isolated neutral As–Pd atom pair, lowest electronic state found, spin-unrestricted | scalar-relativistic r²SCAN | S² expectation value at an internuclear distance of 2.2 Å: 3.76
an isolated pair of neutral Na and Tl atoms, lowest electronic state found, spin-unrestricted | scalar-relativistic r²SCAN | S² expectation value at an internuclear distance of 1.2 Å: 2.02 | S² expectation value at an internuclear distance of 1.3 Å: 2.01 | S² expectation value at an internuclear distance of 1.4 Å: 2.01 | S² expectation value at an internuclear distance of 1.5 Å: 2.01 | S² expectation value at an internuclear distance of 1.6 Å: 2.01 | S² expectation value at an internuclear distance of 1.8 Å: 2.01
isolated neutral Ne–Zn atom pair, lowest electronic state found, spin-unrestricted | scalar-relativistic r²SCAN | S² expectation value at an internuclear distance of 0.45 Å: 0.00 | S² expectation value at an internuclear distance of 0.5 Å: 0.00 | S² expectation value at an internuclear distance of 0.6 Å: 2.00 | S² expectation value at an internuclear distance of 0.7 Å: 2.01 | S² expectation value at an internuclear distance of 0.8 Å: 2.00 | S² expectation value at an internuclear distance of 0.9 Å: 0.00
isolated neutral F–Ti atom pair, lowest electronic state found, spin-unrestricted | scalar-relativistic r²SCAN | S² expectation value at an internuclear distance of 1.5 Å: 3.76
isolated neutral B–Cr atom pair, lowest electronic state found, spin-unrestricted | scalar-relativistic r²SCAN | S² expectation value at an internuclear distance of 0.35 Å: 0.75 | S² expectation value at an internuclear distance of 0.4 Å: 0.75 | S² expectation value at an internuclear distance of 0.45 Å: 0.75 | S² expectation value at an internuclear distance of 0.5 Å: 0.75 | S² expectation value at an internuclear distance of 0.6 Å: 3.75 | S² expectation value at an internuclear distance of 0.7 Å: 3.76
isolated neutral C–Ge atom pair, lowest electronic state found, spin-unrestricted | scalar-relativistic r²SCAN | S² expectation value at an internuclear distance of 0.9 Å: 0.00 | S² expectation value at an internuclear distance of 1 Å: 0.00 | S² expectation value at an internuclear distance of 1.1 Å: 0.00 | S² expectation value at an internuclear distance of 1.2 Å: 0.00 | S² expectation value at an internuclear distance of 1.3 Å: 0.00 | S² expectation value at an internuclear distance of 1.4 Å: 0.05
isolated neutral Li–Hg atom pair, lowest electronic state found, spin-unrestricted | scalar-relativistic r²SCAN | S² expectation value at an internuclear distance of 1.5 Å: 0.75 | S² expectation value at an internuclear distance of 1.6 Å: 0.75 | S² expectation value at an internuclear distance of 1.8 Å: 0.75 | S² expectation value at an internuclear distance of 2 Å: 0.75 | S² expectation value at an internuclear distance of 2.2 Å: 0.75 | S² expectation value at an internuclear distance of 2.4 Å: 0.75
isolated neutral Cl–Pb atom pair, lowest electronic state found, spin-unrestricted | scalar-relativistic r²SCAN | S² expectation value at an internuclear distance of 0.3 Å: 0.75 | S² expectation value at an internuclear distance of 0.35 Å: 0.75 | S² expectation value at an internuclear distance of 0.4 Å: 0.76 | S² expectation value at an internuclear distance of 0.45 Å: 0.76 | S² expectation value at an internuclear distance of 0.5 Å: 3.76 | S² expectation value at an internuclear distance of 0.6 Å: 3.75
isolated neutral F–Rh atom pair, lowest electronic state found, spin-unrestricted | scalar-relativistic r²SCAN | S² expectation value at an internuclear distance of 1.1 Å: 2.02 | S² expectation value at an internuclear distance of 1.2 Å: 2.02 | S² expectation value at an internuclear distance of 1.3 Å: 2.02 | S² expectation value at an internuclear distance of 1.4 Å: 2.02 | S² expectation value at an internuclear distance of 1.5 Å: 2.02 | S² expectation value at an internuclear distance of 1.6 Å: 2.02
isolated neutral B–Ge atom pair, lowest electronic state found, spin-unrestricted | scalar-relativistic r²SCAN | S² expectation value at an internuclear distance of 0.8 Å: 0.76 | S² expectation value at an internuclear distance of 0.9 Å: 0.76 | S² expectation value at an internuclear distance of 1 Å: 0.76 | S² expectation value at an internuclear distance of 1.1 Å: 0.76 | S² expectation value at an internuclear distance of 1.2 Å: 0.76 | S² expectation value at an internuclear distance of 1.3 Å: 0.85
isolated neutral Ru–Cd atom pair, lowest electronic state found, spin-unrestricted | scalar-relativistic r²SCAN | S² expectation value at an internuclear distance of 2.4 Å: 6.05 | S² expectation value at an internuclear distance of 2.6 Å: 6.05
isolated neutral N–Cr atom pair, lowest electronic state found, spin-unrestricted | scalar-relativistic r²SCAN | S² expectation value at an internuclear distance of 0.1 Å: 0.75 | S² expectation value at an internuclear distance of 0.125 Å: 0.75 | S² expectation value at an internuclear distance of 0.15 Å: 0.75 | S² expectation value at an internuclear distance of 0.2 Å: 0.75 | S² expectation value at an internuclear distance of 0.25 Å: 0.75 | S² expectation value at an internuclear distance of 0.3 Å: 0.75
isolated neutral As–Sb atom pair, lowest electronic state found, spin-unrestricted | scalar-relativistic r²SCAN | S² expectation value at an internuclear distance of 2.2 Å: 0.00
isolated neutral Si–S atom pair, lowest electronic state found, spin-unrestricted | scalar-relativistic r²SCAN | S² expectation value at an internuclear distance of 0.9 Å: 0.00 | S² expectation value at an internuclear distance of 1 Å: 0.00 | S² expectation value at an internuclear distance of 1.1 Å: 0.00 | S² expectation value at an internuclear distance of 1.2 Å: 0.00 | S² expectation value at an internuclear distance of 1.3 Å: 0.00 | S² expectation value at an internuclear distance of 1.4 Å: 0.00
isolated neutral Ne–Rb atom pair, lowest electronic state found, spin-unrestricted | scalar-relativistic r²SCAN | S² expectation value at an internuclear distance of 3 Å: 0.75
isolated neutral Te–Lu atom pair, lowest electronic state found, spin-unrestricted | scalar-relativistic r²SCAN | S² expectation value at an internuclear distance of 0.9 Å: 0.75 | S² expectation value at an internuclear distance of 1 Å: 3.76 | S² expectation value at an internuclear distance of 1.1 Å: 3.76 | S² expectation value at an internuclear distance of 1.2 Å: 3.76 | S² expectation value at an internuclear distance of 1.3 Å: 3.76 | S² expectation value at an internuclear distance of 1.4 Å: 0.83
isolated neutral Na–Cs atom pair, lowest electronic state found, spin-unrestricted | scalar-relativistic r²SCAN | S² expectation value at an internuclear distance of 3.25 Å: 0.00
isolated neutral As–Rb atom pair, lowest electronic state found, spin-unrestricted | scalar-relativistic r²SCAN | S² expectation value at an internuclear distance of 0.3 Å: 2.00 | S² expectation value at an internuclear distance of 0.35 Å: 2.00 | S² expectation value at an internuclear distance of 0.4 Å: 2.01 | S² expectation value at an internuclear distance of 0.45 Å: 2.01 | S² expectation value at an internuclear distance of 0.5 Å: 2.01 | S² expectation value at an internuclear distance of 0.6 Å: 6.01
an isolated pair of neutral Li and Zr atoms, lowest electronic state found, spin-unrestricted | scalar-relativistic r²SCAN | S² expectation value at an internuclear distance of 0.35 Å: 8.75 | S² expectation value at an internuclear distance of 0.4 Å: 0.76 | S² expectation value at an internuclear distance of 0.45 Å: 0.76 | S² expectation value at an internuclear distance of 0.5 Å: 0.76 | S² expectation value at an internuclear distance of 0.6 Å: 0.76 | S² expectation value at an internuclear distance of 0.7 Å: 0.77
isolated neutral Ar–Zr atom pair, lowest electronic state found, spin-unrestricted | scalar-relativistic r²SCAN | S² expectation value at an internuclear distance of 0.6 Å: 2.00 | S² expectation value at an internuclear distance of 0.7 Å: 2.00 | S² expectation value at an internuclear distance of 0.8 Å: 2.01 | S² expectation value at an internuclear distance of 0.9 Å: 2.01 | S² expectation value at an internuclear distance of 1 Å: 2.00 | S² expectation value at an internuclear distance of 1.1 Å: 6.01
isolated neutral Si–Si diatomic system, lowest electronic state found, spin-unrestricted | scalar-relativistic r²SCAN | S² expectation value at an internuclear distance of 0.125 Å: 1.00 | S² expectation value at an internuclear distance of 0.15 Å: 2.00 | S² expectation value at an internuclear distance of 0.2 Å: 2.01 | S² expectation value at an internuclear distance of 0.25 Å: 2.01 | S² expectation value at an internuclear distance of 0.3 Å: 2.31 | S² expectation value at an internuclear distance of 0.35 Å: 2.74
isolated neutral Au–Tl atom pair, lowest electronic state found, spin-unrestricted | scalar-relativistic r²SCAN | S² expectation value at an internuclear distance of 1 Å: 2.01 | S² expectation value at an internuclear distance of 1.1 Å: 2.01 | S² expectation value at an internuclear distance of 1.2 Å: 2.01 | S² expectation value at an internuclear distance of 1.3 Å: 2.01 | S² expectation value at an internuclear distance of 1.4 Å: 2.01 | S² expectation value at an internuclear distance of 1.5 Å: 2.01
isolated neutral Co–Pt atom pair, lowest electronic state found, spin-unrestricted | scalar-relativistic r²SCAN | S² expectation value at an internuclear distance of 0.35 Å: 0.75 | S² expectation value at an internuclear distance of 0.4 Å: 0.76 | S² expectation value at an internuclear distance of 0.45 Å: 0.76 | S² expectation value at an internuclear distance of 0.5 Å: 0.76 | S² expectation value at an internuclear distance of 0.6 Å: 1.11 | S² expectation value at an internuclear distance of 0.7 Å: 3.76
isolated neutral Ne–Hf atom pair, lowest electronic state found, spin-unrestricted | scalar-relativistic r²SCAN | S² expectation value at an internuclear distance of 0.25 Å: 0.00 | S² expectation value at an internuclear distance of 0.3 Å: 0.00 | S² expectation value at an internuclear distance of 0.35 Å: 0.00 | S² expectation value at an internuclear distance of 0.4 Å: 0.00 | S² expectation value at an internuclear distance of 0.45 Å: 0.00 | S² expectation value at an internuclear distance of 0.5 Å: 0.00
an isolated pair of neutral B and Te atoms, lowest electronic state found, spin-unrestricted | scalar-relativistic r²SCAN | S² expectation value at an internuclear distance of 1.6 Å: 0.77 | S² expectation value at an internuclear distance of 1.8 Å: 0.78
isolated neutral H–Au atom pair, lowest electronic state found, spin-unrestricted | scalar-relativistic r²SCAN | S² expectation value at an internuclear distance of 0.7 Å: 0.00 | S² expectation value at an internuclear distance of 0.8 Å: 0.00 | S² expectation value at an internuclear distance of 0.9 Å: 0.00 | S² expectation value at an internuclear distance of 1 Å: 0.00 | S² expectation value at an internuclear distance of 1.1 Å: 0.00 | S² expectation value at an internuclear distance of 1.2 Å: 0.00
isolated neutral Ne–Mg atom pair, lowest electronic state found, spin-unrestricted | scalar-relativistic r²SCAN | S² expectation value at an internuclear distance of 1.4 Å: 0.00 | S² expectation value at an internuclear distance of 1.5 Å: 0.00 | S² expectation value at an internuclear distance of 1.6 Å: 0.00 | S² expectation value at an internuclear distance of 1.8 Å: 0.00 | S² expectation value at an internuclear distance of 2 Å: 0.00 | S² expectation value at an internuclear distance of 2.2 Å: 0.00
isolated neutral N–Al atom pair, lowest electronic state found, spin-unrestricted | scalar-relativistic r²SCAN | S² expectation value at an internuclear distance of 0.07 Å: 2.00 | S² expectation value at an internuclear distance of 0.1 Å: 2.00 | S² expectation value at an internuclear distance of 0.125 Å: 0.57 | S² expectation value at an internuclear distance of 0.15 Å: 0.00 | S² expectation value at an internuclear distance of 0.2 Å: 0.00 | S² expectation value at an internuclear distance of 0.25 Å: 0.00
isolated neutral Ca–Tl atom pair, lowest electronic state found, spin-unrestricted | scalar-relativistic r²SCAN | S² expectation value at an internuclear distance of 0.7 Å: 3.76 | S² expectation value at an internuclear distance of 0.8 Å: 3.76 | S² expectation value at an internuclear distance of 0.9 Å: 0.76 | S² expectation value at an internuclear distance of 1 Å: 0.76 | S² expectation value at an internuclear distance of 1.1 Å: 0.76 | S² expectation value at an internuclear distance of 1.2 Å: 0.76
isolated neutral B–P atom pair, lowest electronic state found, spin-unrestricted | scalar-relativistic r²SCAN | S² expectation value at an internuclear distance of 0.07 Å: 2.00 | S² expectation value at an internuclear distance of 0.1 Å: 2.00 | S² expectation value at an internuclear distance of 0.125 Å: 2.00 | S² expectation value at an internuclear distance of 0.15 Å: 0.36 | S² expectation value at an internuclear distance of 0.2 Å: 0.00 | S² expectation value at an internuclear distance of 0.25 Å: 0.00
isolated neutral In–Xe atom pair, lowest electronic state found, spin-unrestricted | scalar-relativistic r²SCAN | S² expectation value at an internuclear distance of 0.8 Å: 3.77 | S² expectation value at an internuclear distance of 0.9 Å: 0.76 | S² expectation value at an internuclear distance of 1 Å: 0.77 | S² expectation value at an internuclear distance of 1.1 Å: 0.76 | S² expectation value at an internuclear distance of 1.2 Å: 0.76 | S² expectation value at an internuclear distance of 1.3 Å: 0.76
isolated neutral O–Pd atom pair, lowest electronic state found, spin-unrestricted | scalar-relativistic r²SCAN | S² expectation value at an internuclear distance of 0.2 Å: 2.02 | S² expectation value at an internuclear distance of 0.25 Å: 2.01 | S² expectation value at an internuclear distance of 0.3 Å: 2.01 | S² expectation value at an internuclear distance of 0.35 Å: 2.01 | S² expectation value at an internuclear distance of 0.4 Å: 2.01 | S² expectation value at an internuclear distance of 0.45 Å: 2.01